* N_O in a-InGaZnO4 (cooling rate 3 K/ps), where the host O had bonds of 1.87 Å to Ga, 2.06 Å to Zn and 2.12 Å to In: HISS (remark: a learned potential made the glass; not checked against measurements, and a related check on crystals missed; one site in one model) transition level below conduction band (+1/-1) 1.51 eV, transition level above valence band (+1/-1) 1.89 eV